Computed values

Calculations on AuCaSrBa2 (P4/mmm) with PBEsol yield a V/N of 47.0 Å³/atom.